We ran PBEsol+DMFT at 600 K with a fixed double counting on tetragonal HfMoCo4Al2 (No. 123) (double counting: fixed, bands: pbesol, kelvin: 600) and found that its share of the density of states projected onto magnetic ions at the poorer gap edge in dynamical mean-field theory (0 if there is no gap or a wide band sets it) is 0.00 %.
We ran r2SCAN+DMFT at 600 K with a fixed double counting on orthorhombic Fe2Ni4N (No. 65) (double counting: fixed, bands: r2scan, kelvin: 600) and found that its share of the density of states projected onto magnetic ions at the poorer gap edge in dynamical mean-field theory (0 if there is no gap or a wide band sets it) is 0.00 % and its mean persistent Fe moment (DMFT) is 2.54 μB.